Computed values

We ran harmonic transition-state theory on rev-vdW-DF2 on the reaction Al(CH3CH(CH2)CH3)(Me-amd)* → Al(Me-amd)* + CH3CH(CH2)CH3* on Al-terminated θ-CuAl2(001) (Me-amd: N,N'-dimethylacetamidinate) (remark: this method missed its lab check on barriers) and found that its log₁₀ of the forward rate constant kf (s⁻¹) at 200 °C is 4.7, its log₁₀ of the forward rate constant kf (s⁻¹) at 300 °C is 6.0, its log₁₀ of the forward rate constant kf (s⁻¹) at 400 °C is 7.0 and its log10 of the reverse rate constant in s⁻¹ at 300 °C, per site at unit coverages is 8.5. We ran harmonic transition-state theory on RPBE//rev-vdW-DF2 on Al(N(CH3)2)2Cl* decomposition to Al(N(CH3)2)2* + Cl* on the Al termination of Al3Ta(110) and found that its log₁₀ of the forward rate constant kf (s⁻¹) at 200 °C is 8.0, its log₁₀ of the forward rate constant kf (s⁻¹) at 300 °C is 8.9, its log₁₀ of the forward rate constant kf (s⁻¹) at 400 °C is 9.6, its log10 of the reverse rate constant in s⁻¹ at 300 °C, per site at unit coverages is 11.4 and its log₁₀ of the surface reaction probability per collision from the gas phase at 300 °C is 0.0. When hydrogen transfer from adsorbed BHOCH(CH2N(CH3)2)(CH3) to the Cu(111) surface leaving adsorbed BOCH(CH2N(CH3)2)(CH3) is calculated with harmonic transition-state theory on RPBE//rev-vdW-DF2, the log₁₀ of the forward rate constant kf (s⁻¹) at 200 °C is 9.9, the log₁₀ of the forward rate constant kf (s⁻¹) at 300 °C is 10.5, the log₁₀ of the forward rate constant kf (s⁻¹) at 400 °C is 11.0 and the log10 of the reverse rate constant in s⁻¹ at 300 °C, per site at unit coverages is 9.8. When the reaction Ti(CH3NCH2)(N(CH3)2)* → Ti(N(CH3)2)* + CH3NCH2* on Si-terminated TiSi(210) (axes b < c < a) is calculated with harmonic transition-state theory on RPBE//rev-vdW-DF2 (remark: the saddle has no imaginary mode on a rigid slab), the log₁₀ of the forward rate constant kf (s⁻¹) at 200 °C is -0.5, the log₁₀ of the forward rate constant kf (s⁻¹) at 300 °C is 1.9, the log₁₀ of the forward rate constant kf (s⁻¹) at 400 °C is 3.5 and the log10 of the reverse rate constant in s⁻¹ at 300 °C, per site at unit coverages is 11.8. We ran harmonic transition-state theory on rev-vdW-DF2 on the elementary step MoCl4* → MoCl3* + Cl* on CH3-covered Mo(110) with 7.1 preadsorbed CH3 per nm² (supercell area of 1.12 nm²) (remark: this method missed its lab check on clean surfaces' barriers; may be too fast, as any rise to the separated fragments isn't counted) and found that its log₁₀ of the forward rate constant kf (s⁻¹) at 200 °C is 6.1, its log₁₀ of the forward rate constant kf (s⁻¹) at 300 °C is 7.2, its log₁₀ of the forward rate constant kf (s⁻¹) at 400 °C is 8.1 and its log₁₀ of the reaction probability per gas-surface collision at 300 °C, without blocking by the layer is 0.0. We ran harmonic transition-state theory on rev-vdW-DF2 on the bond-breaking step that turns adsorbed CH3CCHCCH2 into adsorbed CH3CCHCCH plus hydrogen adatom on Ni/Si-terminated NiSi(111) (remark: this method missed its lab check on barriers) and found that its log₁₀ of the forward rate constant kf (s⁻¹) at 200 °C is 4.3, its log₁₀ of the forward rate constant kf (s⁻¹) at 300 °C is 6.0, its log₁₀ of the forward rate constant kf (s⁻¹) at 400 °C is 7.1 and its log10 of the reverse rate constant in s⁻¹ at 300 °C, per site at unit coverages is 3.1. We ran harmonic transition-state theory on RPBE//rev-vdW-DF2 on scission of SiHI* into SiI* and H* on Si-terminated MnP-type RhSi(011) (cell axes ordered b < a < c) and found that its log₁₀ of the forward rate constant kf (s⁻¹) at 200 °C is 8.9, its log₁₀ of the forward rate constant kf (s⁻¹) at 300 °C is 9.5, its log₁₀ of the forward rate constant kf (s⁻¹) at 400 °C is 10.0 and its log10 of the reverse rate constant in s⁻¹ at 300 °C, per site at unit coverages is 8.3. We ran harmonic transition-state theory on optB88-vdW//rev-vdW-DF2 on the reaction CH2NH* → CHNH* + H* on Ru(10-11) (remark: the same calculation in rev-vdW-DF2 missed its lab check on barriers) and found that its log₁₀ of the forward rate constant kf (s⁻¹) at 200 °C is 12.3, its log₁₀ of the forward rate constant kf (s⁻¹) at 300 °C is 12.5, its log₁₀ of the forward rate constant kf (s⁻¹) at 400 °C is 12.6, its log10 of the reverse rate constant in s⁻¹ at 300 °C, per site at unit coverages is 7.3 and its log₁₀ of the surface reaction probability per collision from the gas phase at 300 °C is 0.0.